Simulation summary

HfGaAl2 (space group I4/mmm), Cd dopant on an Al site (Cd_Al), substituted fraction x = 1/18 | HSE12s | density of states within about 0.4 eV of the Fermi energy 0.273 states/eV per atom
Zr4NbZn5 (space group P4/mmm) | HSE06 (remark: doubtful: it includes the strain energy of another functional's geometry) | formation energy per atom -0.21 eV atom⁻¹
YNiB4 (space group I4/mmm), neutral Ni vacancy (V_Ni), 24-atom supercell, referenced to the pure elements | r²SCAN | formation enthalpy 2.76 eV
Ni3P (trinickel phosphide) (space group Cmcm), (001) facet, 16.4 Å slab | r²SCAN | surface energy σ 2.13 J/m2
Ca2PbBr6, 2D sheet | GGA-PBEsol | CBM depth below vacuum 3.41 eV
(11-20)-oriented CaZnSbH surface (space group R-3m), 6.5 Å slab | HISS+SOC | calculated lowest direct bandgap 1.619 eV
NiTe (nickel monotelluride) (space group R3m), P dopant on a Te site (P_Te), substituted fraction x = 1/15 | HSE06 | substitution energy E_sub 0.28 eV
WMnRu2 (space group Fm-3m), Mo dopant on a W site (Mo_W), substituted fraction x = 1/8 | r²SCAN (remark: doubtful: it includes the strain energy of another functional's geometry) | substitution energy E_sub 0.25 eV
MgCdZnS3 (space group P6_3mc) | PET-OMAD-S (machine-learned potential) | compression modulus 62 GPa
La3MnGaS7 (space group P6_3) | GGA-PBEsol (remark: not the ground state) | elastic stiffness c44 35.66 GPa | max. atomic spin moment m_s 4.177 μB | Hill-averaged Poisson ratio 0.290 | longitudinal acoustic velocity (polycrystalline average) 4.600 km/s | polycrystalline transverse sound velocity 2.501 km/s | elastic Debye temperature θ_D 296.3 K
WMo3S4Te4 (space group Cm), neutral S vacancy (V_S) (site 2 of 4), 24 atoms/cell | HSE06 | calculated occupied-unoccupied gap 0.170 eV
Ti5VPb2O (space group Cm) | SCAN (remark: doubtful: it includes the strain energy of another functional's geometry) | formation energy per atom -0.75 eV atom⁻¹